At the DFT (PBEsol) level, spinel CdIn2O4 in Fd-3m (-1% uniaxial strain along [001]) shows a lowest optical phonon at the zone centre (negative if imaginary) of 80.39 cm⁻¹.